First-principles data

According to r²SCAN, SnCrLiS$_{4}$ in Imma, No. 74 has a u$_{rms}$(Li) along a at 298 K of 0.126 Å, an rms displacement u$_{rms}$ of Li along [010] at T = 298 K of 0.121 Å, a r.m.s. amplitude of thermal vibration of Li along the c-axis at T = 298 K of 0.122 Å, a u$_{rms}$(Cr) along a at 298 K of 0.078 Å, an rms displacement u$_{rms}$ of Cr along [010] at T = 298 K of 0.082 Å and a r.m.s. amplitude of thermal vibration of Cr along the c-axis at T = 298 K of 0.080 Å.
According to r²SCAN, Sc7In3N2 in Cmmm has a u$_{rms}$(Sc) along a at 298 K of 0.073 Å, an rms displacement u$_{rms}$ of Sc along [010] at T = 298 K of 0.074 Å, a r.m.s. amplitude of thermal vibration of Sc along the c-axis at T = 298 K of 0.075 Å, a u$_{rms}$(In) along a at 298 K of 0.081 Å, an rms displacement u$_{rms}$ of In along [010] at T = 298 K of 0.082 Å and a r.m.s. amplitude of thermal vibration of In along the c-axis at T = 298 K of 0.074 Å.
According to r2SCAN+U, NiTeO$_{4}$ in Imma, No. 74 has a u$_{rms}$(Ni) along a at 298 K of 0.076 Å, an rms displacement u$_{rms}$ of Ni along [010] at T = 298 K of 0.076 Å, a r.m.s. amplitude of thermal vibration of Ni along the c-axis at T = 298 K of 0.075 Å, a u$_{rms}$(Te) along a at 298 K of 0.075 Å, an rms displacement u$_{rms}$ of Te along [010] at T = 298 K of 0.054 Å and a r.m.s. amplitude of thermal vibration of Te along the c-axis at T = 298 K of 0.067 Å.
According to r2SCAN+rVV10, SnCdCu$_{2}$TeSe$_{3}$ in Cm, No. 8 has a u$_{rms}$(Sn) along a at 298 K of 0.108 Å, an rms displacement u$_{rms}$ of Sn along [010] at T = 298 K of 0.113 Å, a r.m.s. amplitude of thermal vibration of Sn along the c-axis at T = 298 K of 0.106 Å, a u$_{rms}$(Te) along a at 298 K of 0.110 Å, an rms displacement u$_{rms}$ of Te along [010] at T = 298 K of 0.121 Å and a r.m.s. amplitude of thermal vibration of Te along the c-axis at T = 298 K of 0.117 Å.
At the r²SCAN level, LaAsS in Pnma, No. 62 shows a u$_{rms}$(La) along a at 298 K of 0.082 Å, an rms displacement u$_{rms}$ of La along [010] at T = 298 K of 0.072 Å, a r.m.s. amplitude of thermal vibration of La along the c-axis at T = 298 K of 0.075 Å, a u$_{rms}$(As) along a at 298 K of 0.085 Å, an rms displacement u$_{rms}$ of As along [010] at T = 298 K of 0.090 Å and a r.m.s. amplitude of thermal vibration of As along the c-axis at T = 298 K of 0.090 Å.
At the r²SCAN level, Os$_{3}$Ba$_{5}$O$_{15}$Cl in P6$_{3}$cm, No. 185 shows a r.m.s. amplitude of thermal vibration of Ba along the c-axis at T = 298 K of 0.100 Å, a u$_{rms}$,⊥c(Ba, 298 K) of 0.099 Å, a r.m.s. amplitude of thermal vibration of Os along the c-axis at T = 298 K of 0.086 Å, a u$_{rms}$,⊥c(Os, 298 K) of 0.085 Å, a r.m.s. amplitude of thermal vibration of Cl along the c-axis at T = 298 K of 0.172 Å and a u$_{rms}$,⊥c(Cl, 298 K) of 0.143 Å.
At the r²SCAN level, TiYGe in I4/mmm, No. 139 shows a r.m.s. amplitude of thermal vibration of Y along the c-axis at T = 298 K of 0.074 Å, a u$_{rms}$,⊥c(Y, 298 K) of 0.076 Å, a r.m.s. amplitude of thermal vibration of Ti along the c-axis at T = 298 K of 0.071 Å, a u$_{rms}$,⊥c(Ti, 298 K) of 0.086 Å, a r.m.s. amplitude of thermal vibration of Ge along the c-axis at T = 298 K of 0.077 Å and a u$_{rms}$,⊥c(Ge, 298 K) of 0.075 Å.
At the r²SCAN level, CaCuGeO4·H2O in P21/c shows a u$_{rms}$(Ge) along a at 298 K of 0.071 Å, an rms displacement u$_{rms}$ of Ge along [010] at T = 298 K of 0.072 Å, a r.m.s. amplitude of thermal vibration of Ge along the c-axis at T = 298 K of 0.069 Å, a u$_{rms}$(O) along a at 298 K of 0.095 Å, an rms displacement u$_{rms}$ of O along [010] at T = 298 K of 0.091 Å and a r.m.s. amplitude of thermal vibration of O along the c-axis at T = 298 K of 0.096 Å.
At the r2SCAN+rVV10 level, Cs2P2Se6 in Immm shows a u$_{rms}$(Se) along a at 298 K of 0.163 Å, an rms displacement u$_{rms}$ of Se along [010] at T = 298 K of 0.187 Å and a r.m.s. amplitude of thermal vibration of Se along the c-axis at T = 298 K of 0.157 Å.
According to r²SCAN, DyCoC$_{6}$N$_{6}$ in P6$_{3}$/mmc, No. 194 has a r.m.s. amplitude of thermal vibration of Dy along the c-axis at T = 298 K of 0.084 Å, a u$_{rms}$,⊥c(Dy, 298 K) of 0.086 Å, a r.m.s. amplitude of thermal vibration of Co along the c-axis at T = 298 K of 0.081 Å, a u$_{rms}$,⊥c(Co, 298 K) of 0.090 Å, a r.m.s. amplitude of thermal vibration of C along the c-axis at T = 298 K of 0.112 Å and a u$_{rms}$,⊥c(C, 298 K) of 0.127 Å.
According to r2SCAN+rVV10, ScPS$_{4}$ in P-1, No. 2 has a u$_{rms}$(Sc) along a at 298 K of 0.096 Å, an rms displacement u$_{rms}$ of Sc along [010] at T = 298 K of 0.107 Å, a r.m.s. amplitude of thermal vibration of Sc along the c-axis at T = 298 K of 0.132 Å, a u$_{rms}$(P) along a at 298 K of 0.094 Å, an rms displacement u$_{rms}$ of P along [010] at T = 298 K of 0.100 Å and a r.m.s. amplitude of thermal vibration of P along the c-axis at T = 298 K of 0.123 Å.
According to r²SCAN, LaScS3 in Pnma has a u$_{rms}$(S) along a at 298 K of 0.091 Å, an rms displacement u$_{rms}$ of S along [010] at T = 298 K of 0.083 Å and a r.m.s. amplitude of thermal vibration of S along the c-axis at T = 298 K of 0.085 Å.